IrO$_{2}$ [#136], Mo solute, rich limits from the elemental reference phases or the onset of spontaneous vacancy formation, neglecting secondary compound phases
functional: optB86b-vdW on r2SCAN geometries
remark: the same calculation in r2SCAN missed its lab check; this route is in doubt
Q (V_Ir mechanism, equilibrium, Ir-rich, from the most stable site): 6.76 eV
equilibrium activation energy for diffusion by the Ir vacancy mechanism, relative to its most stable site (O-rich limit): 3.92 eV